DFT results

When a H-on-S substitution in orthorhombic Sb2S3 (substitutional on Wyckoff letter c (multiplicity 4), antimony coordination number 3, mean neighbour distance 2.75 Å) is calculated with r2SCAN+rVV10, the distance from the H atom to its nearest neighbour, Sb (charge +1) is 1.77 Å, the displacement of the H atom from the lattice site (charge +1) is 0.76 Å, the distance from the H atom to its nearest neighbour, Sb (charge -1) is 1.74 Å and the displacement of the H atom from the lattice site (charge -1) is 1.17 Å.